Task: estimate the r2SCAN+rVV10, averaged at 300 K result for ordered In0.5Ga0.5F3 in R-3, No. 148.
Answer: average hole effective mass 6.01 m₀

Q: What does r2SCAN+rVV10, without spin-orbit coupling, averaged at 300 K, over all directions give for KNa3Sr2Te2I4 in C2/m, No. 12?
A: The average hole effective mass is 1.14 m₀.

Q: What does r2SCAN, averaged at 300 K, over all directions give for CuMgBeAlS4 in I-4?
A: The average hole effective mass is 3.82 m₀.

Q: What does r2SCAN+rVV10, without spin-orbit coupling, averaged at 300 K, over all directions give for CsPrTeCl2 in Pnma, No. 62?
A: The average hole effective mass is 1.09 m₀.

Task: estimate the r2SCAN, averaged at 300 K, over all directions result for ZnBe2S3 in Cmc21, No. 36.
Answer: average hole effective mass 0.99 m₀

Q: What does r2SCAN+rVV10, averaged at 300 K give for Dy6H8O3Cl4 in P3m1, No. 156?
A: The average hole effective mass is 0.36 m₀.

Task: estimate the r2SCAN+rVV10, averaged at 300 K result for Sc2AlSb3O12 in P21/c, No. 14.
Answer: average hole effective mass 1.91 m₀

Task: estimate the r2SCAN+rVV10, averaged at 300 K result for InGa2AlO6 in C2/c, No. 15.
Answer: average hole effective mass 2.22 m₀

Q: What does r2SCAN+rVV10, without spin-orbit coupling, averaged at 300 K, over all directions give for Rb2PrTe2Br in P-3m1?
A: The average hole effective mass is 0.70 m₀.

Task: estimate the r2SCAN+rVV10, without spin-orbit coupling, averaged at 300 K, over all directions result for NaTlBi2Ti2O8 in P21, No. 4.
Answer: average hole effective mass 0.98 m₀

Q: What does r2SCAN+rVV10, without spin-orbit coupling, averaged at 300 K, over all directions give for GaVCl3 in R3c, No. 161?
A: The average hole effective mass is 7.07 m₀.

Task: estimate the r2SCAN, averaged at 300 K, over all directions result for zircon-type HfSiO4.
Answer: average hole effective mass 2.42 m₀

Task: estimate the r2SCAN+rVV10, averaged at 300 K result for GaAlAs2O8 in P-31m, No. 162.
Answer: average hole effective mass 3.97 m₀

Q: What does r2SCAN+rVV10, without spin-orbit coupling, averaged at 300 K, over all directions give for NaBiTiO4 in Pbcm, No. 57?
A: The average hole effective mass is 1.96 m₀.

Q: What does r2SCAN, averaged at 300 K, over all directions give for wurtz-kesterite Ag2ZnSiS4?
A: The average hole effective mass is 1.17 m₀.

Q: What does r2SCAN+rVV10, without spin-orbit coupling, averaged at 300 K, over all directions give for BaIn2Te4 in Cccm, No. 66?
A: The average hole effective mass is 0.51 m₀.

Q: What does r2SCAN+rVV10, without spin-orbit coupling, averaged at 300 K, over all directions give for Cs2AgI3 in Pnma, No. 62?
A: The average hole effective mass is 2.81 m₀.

Task: estimate the r2SCAN+rVV10, averaged at 300 K result for SbO(AsO4) in Pnma, No. 62.
Answer: average hole effective mass 3.44 m₀

Q: What does r2SCAN, averaged at 300 K, over all directions give for BeSiN2 in Pca21, No. 29?
A: The average hole effective mass is 1.94 m₀.

Task: estimate the r2SCAN, averaged at 300 K, over all directions result for Li2BeSiSe4 in I-4, No. 82.
Answer: average hole effective mass 0.73 m₀

Task: estimate the r2SCAN+rVV10, averaged at 300 K result for LiTiO(AsO4) in P21/c, No. 14.
Answer: average hole effective mass 3.21 m₀

Q: What does r2SCAN, without spin-orbit coupling, averaged at 300 K, over all directions give for Ca3As2S6 in P-1, No. 2?
A: The average hole effective mass is 0.85 m₀.

Q: What does r2SCAN+rVV10, averaged at 300 K give for InAlTeO6 in P312?
A: The average hole effective mass is 4.82 m₀.

Q: What does r2SCAN, without spin-orbit coupling, averaged at 300 K, over all directions give for Mg8Zn3GaSe12 in Cm, No. 8?
A: The average hole effective mass is 1.26 m₀.

Task: estimate the r2SCAN+rVV10, without spin-orbit coupling, averaged at 300 K, over all directions result for anorpiment (As2S3) in P-1.
Answer: average hole effective mass 1.31 m₀

Q: What does r2SCAN+rVV10, without spin-orbit coupling, averaged at 300 K, over all directions give for Sr2BiTaO6 in P21/c, No. 14?
A: The average hole effective mass is 0.60 m₀.

Q: What does r2SCAN, without spin-orbit coupling, averaged at 300 K, over all directions give for Cs8Zn11GeS16 in P1?
A: The average hole effective mass is 11.04 m₀.

Task: estimate the r2SCAN+rVV10, without spin-orbit coupling, averaged at 300 K, over all directions result for Ca3Mn2(CN2)5 in C2/m, No. 12.
Answer: average hole effective mass 3.04 m₀

Q: What does r2SCAN+rVV10, without spin-orbit coupling, averaged at 300 K, over all directions give for MgBeTe2 in Pna21, No. 33?
A: The average hole effective mass is 0.76 m₀.

Task: estimate the r2SCAN+rVV10, without spin-orbit coupling, averaged at 300 K, over all directions result for LiLu2AgO4 in P-3m1, No. 164.
Answer: average hole effective mass 2.47 m₀

Task: estimate the r2SCAN+rVV10, averaged at 300 K result for ordered Mg0.5Zn0.5O in Pmc21, No. 26.
Answer: average hole effective mass 2.78 m₀

Task: estimate the r2SCAN+rVV10, without spin-orbit coupling, averaged at 300 K, over all directions result for Cs3AuI2 in P4/mmm, No. 123.
Answer: average hole effective mass 0.91 m₀